{"compound": "HgZn₂Se₃", "space_group": "Cc", "system": "(010) surface plane, 18.5 Å thin film", "method": "HSE06 hybrid DFT", "computed electronic band gap [eV]": 1.7}
{"compound": "Sc₂Te", "space_group": "I4/mmm", "method": "rMS-RPBEl", "computed electronic band gap [eV]": 0.0}
{"compound": "Pt₂GeSi₂", "space_group": "P2₁/m", "system": "(100) surface plane, 11.9 Å thin film", "method": "rev-vdW-DF2", "computed electronic band gap [eV]": 0.0}
{"compound": "Ru₃RhAl₄", "space_group": "I4/mmm", "system": "(100) surface plane, 4.2 Å thin film", "method": "HSE06 hybrid DFT", "computed electronic band gap [eV]": 0.0}
{"compound": "Ba₂Se₃", "space_group": "Cmc2₁", "method": "DFT-LDA", "computed electronic band gap [eV]": 1.2}
{"compound": "LaYS3", "space_group": "P21/m", "method": "HSE06 hybrid DFT", "computed electronic band gap [eV]": 1.7}
{"compound": "TlNbOF₄", "space_group": "C2", "system": "(100) surface plane, 9.3 Å thin film", "method": "GGA-PBEsol", "computed electronic band gap [eV]": 4.1}
{"compound": "MoCoNi₂Si₅", "space_group": "I4̄m2", "system": "(100) surface plane, 7.5 Å thin film", "method": "HSE06 hybrid DFT", "computed electronic band gap [eV]": 0.0}
{"compound": "Rb2TeCl4Br2", "space_group": "I4/mmm", "method": "HSE06 hybrid DFT", "computed electronic band gap [eV]": 3.0}
{"compound": "MgRuNiAl", "space_group": "F-43m", "system": "(110) surface, 12.6 Å film", "method": "HSE06 hybrid DFT", "computed electronic band gap [eV]": 0.0}
{"compound": "Ti₅Sb₃", "system": "(101) slab, roughly 7 Å in thickness, outermost Ti sites occupied by Nb", "method": "r2SCAN meta-GGA", "computed electronic band gap [eV]": 0.0}
{"compound": "LiHg₂InS₄", "space_group": "Pmn2₁", "method": "HSE06 hybrid DFT", "computed electronic band gap [eV]": 1.8}
{"compound": "HfAu₅", "space_group": "C2/m", "system": "(110) surface plane, 14.4 Å thin film", "method": "TM", "computed electronic band gap [eV]": 0.0}
{"compound": "La₅Ga₂", "space_group": "Ibam", "method": "HSE12s", "computed electronic band gap [eV]": 0.0}
{"compound": "Cu₅Hg₂Al", "space_group": "Fmmm", "method": "r2SCAN meta-GGA", "computed electronic band gap [eV]": 0.0}
{"compound": "CsGaBr4", "space_group": "Pnma", "system": "(001) surface, 10.0 Å film", "method": "PBEsol+SOC", "computed electronic band gap [eV]": 3.4}
{"compound": "L12 YPd3", "space_group": "Pm-3m", "system": "(111) surface, 9.4 Å film", "observed": "bulk YPd3 (Pm-3m): band gap 0 eV (a metal, no gap)", "method": "HSE06 hybrid DFT", "computed electronic band gap [eV]": 0.0}
{"compound": "Mg₂Cd₄SSe₅", "space_group": "P1", "method": "HSE06 hybrid DFT", "computed electronic band gap [eV]": 2.4}
{"compound": "rock-salt lead polonide", "system": "(001) surface plane, 16.4 Å thin film", "method": "HSE06 hybrid DFT", "computed electronic band gap [eV]": 0.8}
{"compound": "Au₂Ag₂SnBi", "space_group": "I4mm", "method": "r2SCAN meta-GGA", "computed electronic band gap [eV]": 0.0}
{"compound": "CaGe₂P₂", "space_group": "R3̄m", "system": "atomically thin sheet, number of layers: 1", "method": "r2SCAN meta-GGA", "computed electronic band gap [eV]": 1.1}
{"compound": "Cs₂SnCl₃Br", "space_group": "I4mm", "system": "(100) surface plane, 8.2 Å thin film", "method": "GGA-PBEsol", "computed electronic band gap [eV]": 2.0}
{"compound": "Cu₄TeSeS₂", "space_group": "P1", "method": "HSE06 hybrid DFT", "computed electronic band gap [eV]": 0.0}
{"compound": "Ag₄CuZn₅", "space_group": "P4/mmm", "method": "HISS", "computed electronic band gap [eV]": 0.0}